Simulation summary

Q: What does Stillinger-Weber (force field) give for Cd3HgS2Se2 [R3m, no. 160] (under biaxial strain of +3% in the (10-10) plane)?
A: The strain energy is 16.01 meV atom⁻¹ and the avg. in-plane stress (+ = tension) is 3.164 GPa.

Task: estimate the DFT-LDA result for Al2GaN4Sc [R3m, no. 160] (under biaxial strain of +2.25% in the (0001) plane, other dimensions fixed).
Answer: strain energy 15.34 meV atom⁻¹ and avg. in-plane stress (+ = tension) 9.368 GPa